Calculated properties

harmonic transition-state theory on r²SCAN+rVV10//rev-vdW-DF2 predicts that the reaction Pt(CH3)3(Cp)* → Pt(CH2)(CH3)2(Cp)* + H* on Si-terminated PtSi(011) (axes b < a < c) precovered with 17.7 Pt per nm² (1.58 nm² cell) (remark: the same calculation in rev-vdW-DF2 missed its lab check on clean surfaces' barriers; the barrier may be far too high, as the path may not begin at the reactant's lowest pose; may be too fast, as any rise to the separated fragments isn't counted) has a log10 of the fraction of gas-phase collisions with the surface that lead to reaction at 300 °C of 0.0.

RPBE//rev-vdW-DF2 gives the formation of Hf(N(CH3)2)2* and N(CH3)2* from Hf(N(CH3)2)3* on the HfN(100) slab with both Hf and N in the terminating layer (remark: this method puts whole depositions too far uphill) a ΔE of reaction with adsorbates at infinite separation of 0.14 eV.

RPBE ΔSCF on r²SCAN+rVV10 geometries predicts that a Br atom (bonded to 3 Ru of the surface) of reacted TiBr4 (split into Br3Ti (on O and Ru) and Br (on Ru)) on Ru(0001)-(2×2) with 0.25 ML of O in hcp sites (coverage 0.99 per nm²) (remark: its lab check passed, but had no case like this; other products may be lower) has a Br 3d5/2 BE (vs. E_F, one-point calibration to experiment) of 69.25 eV.

HSE06-D3(BJ)//r²SCAN+rVV10 gives the reaction N-H* + N-Ga(NH2)2* → (N)2Ga(NH2)* + NH3 (condensation; following N-H* + GaMe3 → N-GaMe2* + CH4 and then N-GaMe2* + NH3 → N-GaMe(NH2)* + CH4 and then N-GaMe(NH2)* + NH3 → N-Ga(NH2)2* + CH4; the grafted Ga is bonded to one N and one NH2 of the surface) on β-phase Si3N4(0001) at coverages of 6.0 NH2 nm⁻² and 6.0 NH nm⁻² (1.50 nm² cell) a computed band gap of the thin slab before the reaction step (surface states included) of 4.24 eV, a pre-reaction HOMO level of the slab relative to E_vac of -5.10 eV, a vacuum-aligned lowest empty level of the slab before the surface reaction of -0.86 eV, a computed electronic gap of the thin slab model with its surface states following the reaction and release of any volatile product of 4.24 eV, a vacuum-aligned highest occupied eigenvalue of the slab in the final state without any gas-phase product of -5.16 eV and an energy of the slab's lowest unoccupied state relative to the vacuum level after reaction and removal of any gas-phase product of -0.92 eV.

HSE06 + a hydrogenic model with r²SCAN's band mass predicts that a silicon atom occupying an aluminum lattice site in Al1 Ga1 Sb2 (P-4m2) (an ordered alloy) (remark: spin-orbit coupling matters here, and is left out; not converged with the cell's size; this method missed its lab check) has a (0/1+) thermodynamic transition level above the valence band edge of 1.08 eV and a (0/1+) thermodynamic transition level below the conduction band edge of 0.01 eV.

rev-vdW-DF2 gives the reaction Ru(acac)3(g) + 4 Al(CH3CH(CH2)CH3)3(g) → RuAl(s) + 3 Al(CH3CH(CH2)CH3)2(acac)(g) + 6 CH3C(CH2)CH3(g) + 3 H2(g) (acac: acetylacetonate) (remark: this method missed its lab check, putting depositions too far uphill) a ΔE_elec of reaction of -4.15 eV, a Gibbs reaction energy at 200 °C, all gases at 1 bar each of -9.73 eV, a Gibbs reaction energy at 300 °C, all gases at 1 bar each of -10.72 eV and a Gibbs reaction energy at 400 °C, all gases at 1 bar each of -11.71 eV.

HSE06-D3(BJ)//r²SCAN+rVV10 predicts that the etch step (*Ge)3GeH + NF2(g) → (*Ge)3Ge• + NHF2(g) (NF2• taking H) on (111)-oriented germanium in which every top surface atom carries one H atom (1.25 nm² cell) (remark: not checked against measurements) has an initial-state adsorption energy E_ad (negative for binding) of -0.09 eV, a ΔE (separated reactants → separated products) of -0.15 eV, a reaction energy ΔE_r (free reactants to adsorbed products, desorption excluded) of -0.35 eV and an E_des of the gaseous product of 0.20 eV.

detailed balance with unit sticking on RPBE//rev-vdW-DF2 predicts that NH3/D0_23-ZrAl3(110) (Al-terminated) (remark: the same calculation in rev-vdW-DF2 missed its lab check on binding energies) has a log10(k_des/s⁻¹) at 200 °C of 9.4, a log10(k_des/s⁻¹) at 300 °C of 10.3 and a log10(k_des/s⁻¹) at 400 °C of 11.0.

ωB97M-V//r²SCAN+rVV10 predicts that GeH4 adsorbate on a fluorinated anatase TiO2(101) slab with 5.2 nm⁻² terminal F and 5.2 nm⁻² bridging F (coverage 0.86 per nm², intact) (remark: not checked against measurements) has an electronic adsorption energy ΔE_ads, exothermic negative of -0.20 eV.

r²SCAN+rVV10 predicts that Si-for-Ge substitution in suspended single-layer GeS with puckered (phosphorene-like) structure (remark: an unsure charge correction; such values missed their lab check) has a (2-/0) thermodynamic transition level above the valence band edge of 2.28 eV, a (2-/0) thermodynamic transition level below the conduction band edge of -0.30 eV and a (0/-2) charge transition level relative to the vacuum level of -3.05 eV.

PBEsol on HSE06 geometries predicts that interstitial H (charge +1; 2.2 Å into the Si from the interface; nearest its centre are H at 0.0 Å, Si at 1.6 Å and Si at 1.8 Å) in a stack of Si3N4 on Si(001) (remark: atoms' shifts narrowly missed their lab check; one small model of the interface) has an initial-state Si 2p core-level shift (CLS) in binding energy due to the defect for a single atom at 3.2 Å from its centre (2nd highest in value of 3 inequivalent sites there) of 0.32 eV, an initial-state Si 2p core-level shift (CLS) in binding energy due to the defect for a single atom at 3.2 Å from its centre (highest in value of 3 inequivalent sites there) of 0.47 eV, a defect-induced initial-state Si 2p core-level shift for one atom 3.3 Å from the defect center of 0.52 eV, a defect-induced initial-state Si 2p core-level shift for one atom 3.5 Å from the defect center of 0.31 eV, a defect-induced initial-state Si 2p core-level shift for one atom 3.6 Å from the defect center of 0.32 eV and a defect-induced initial-state N 1s core-level shift for one atom 3.6 Å from the defect center of 0.34 eV.

ωB97M-V/SMD//B3LYP-D4 gives Si(C2H5)(CH3)2-OSiH3(aq) (before any attack on the bond shown by the dash) a Si(central)–O(leaving) Wiberg index of 0.70, a central Si atomic charge (IAO) of 1.58 e, a q_IAO(leaving O) of -1.01 e, a HOMO energy of -9.858 eV and a lowest virtual orbital energy ε_L (possibly a diffuse state) of 1.042 eV.

DFT-HSE06 predicts that a nickel atom occupying a tin lattice site in tetragonal rutile tin dioxide (charge -2, spin 1, about D2h symmetry, nucleus: O with 3 Sn at 2.04 to 2.09 Å, 4.69 Å from the atom with the most spin, mean of 2 alike) has a ¹⁷O isotropic hyperfine coupling constant of -3.45 MHz, a uniaxial hyperfine constant b of the oxygen-17 nucleus (A∥ = a + 2b) of -0.35 MHz, a ¹⁷O quadrupole coupling constant of 6.39 MHz, an asymmetry parameter of the electric-field-gradient (EFG) tensor of 0.19, a Voronoi atomic spin population ρ of 0.004 electrons and a site-projected net spin of s character (PAW sphere) of 0.001 electrons.

DFT-r2SCAN predicts that cadmium telluride (F-43m) (in compression along [111], other stresses relaxed) (remark: past the first instability in r2SCAN) has a [1-10] lateral strain at a longitudinal compressive strain of 26% of 7.7 %, a [1-10] lateral strain at a longitudinal compressive strain of 28% of 8.2 % and a [1-10] lateral strain at a longitudinal compressive strain of 30% of 8.7 %.

HSE06-D3(BJ)//r²SCAN+rVV10 with a ωB97M-V cluster correction predicts that the reaction N-H* + SiH2(NEt2)2 → N-SiH2(NEt2)* + HNEt2 (first ligand exchange) on α-cristobalite SiO2(101) functionalized with 4.9 NH2 groups per square nanometer (1.63 nm² cell) (remark: r2SCAN+rVV10 missed its lab check on barriers; the surface is metastable, as it has a lower form) has an activation energy from the adsorbed state of 1.50 eV, an E(TS) − E(separated reactants) of 0.54 eV, a reverse reaction barrier, measured from an intermediate of 1.57 eV and an overall energy barrier including desorption (largest rise from any state to a subsequent one) of 1.50 eV.

DFT-r2SCAN predicts that P on the Ir site at the coincidence interface between IrAl(110) and O-terminated α-quartz SiO2(0001) (substituting for Ir 1.6 Å from the interface plane, one solute atom per 1.27 nm², matched at 10:6 surface cells, rotated by 0°, SiO2 strained by 1.4% and -0.6%) (remark: not checked against measurements; an idealized interface, with no sites tried inside the SiO2; the partner has distorted; the host has moments that may be an artifact) has an impurity segregation energy with respect to a substitutional lattice site in bulk IrAl (negative if bound) of -4.02 eV.